{"compound": "NiRhSe4", "space_group": "P2/m", "method": "r²SCAN+rVV10", "calculated band gap [eV]": 0.00}
{"compound": "Ga2Rh3Cr", "space_group": "Cmmm", "method": "r2SCAN meta-GGA", "net spin moment [μB/atom]": 0.00}
{"compound": "diamminemagnesium chloride", "space_group": "Imma", "method": "r²SCAN+rVV10", "absolute value of the nuclear quadrupole coupling constant of nitrogen [MHz]": 3.16, "N NQR frequency ν_NQR (highest line) [MHz]": 2.37, "Vzz(Cl) [×10²¹ V/m²]": -4.14, "Cl quadrupolar asymmetry parameter ηQ": 0.26, "absolute value of the nuclear quadrupole coupling constant of chlorine [MHz]": 8.18, "Cl NQR frequency ν_NQR (highest line) [MHz]": 4.14}
{"compound": "Sr2LaAl2Sb4", "space_group": "C2/m", "method": "r²SCAN+rVV10", "density of states at the Fermi level with spin-orbit coupling [per eV per atom]": 0.40}
{"compound": "Mo2U4Na3CsO20", "space_group": "P-1", "method": "r2SCAN meta-GGA", "number of 4d electrons per molybdenum atom in filled states": 3.4, "occupied Mo 4d band centre relative to the VBM [eV]": -4.65, "number of 2p electrons per oxygen atom in filled states": 4.6, "occupied O 2p band centre relative to the VBM [eV]": -2.60}
{"compound": "RhZrP", "space_group": "Pnma", "method": "r2SCAN meta-GGA", "absorptive part of the interband relative permittivity at 0.5 eV": 30, "absorptive part of the interband relative permittivity at 0.75 eV": 23, "absorptive part of the interband relative permittivity at 1 eV": 19, "absorptive part of the interband relative permittivity at 1.25 eV": 27, "absorptive part of the interband relative permittivity at 1.5 eV": 32, "absorptive part of the interband relative permittivity at 2 eV": 26}
{"compound": "ordered Ba0.75Sr0.25F2", "space_group": "I4/mmm", "method": "r2SCAN meta-GGA", "shear modulus μ [GPa]": 27.4, "elastic modulus (E) [GPa]": 72.0, "Poisson's ratio": 0.31, "density ρ [g/cm3]": 4.78, "bulk modulus −V(∂P/∂V) [GPa]": 63.9, "Ranganathan–Ostoja-Starzewski anisotropy index": 0.00}
{"compound": "Nb6Ta", "space_group": "I4/mmm", "method": "r2SCAN meta-GGA", "number of 5d electrons per tantalum atom in filled states": 3.9, "centre of gravity of the occupied Ta 5d states with respect to the Fermi energy [eV]": -1.67, "number of 4d electrons per niobium atom in filled states": 4.2, "centre of gravity of the occupied Nb 4d states with respect to the Fermi energy [eV]": -1.65}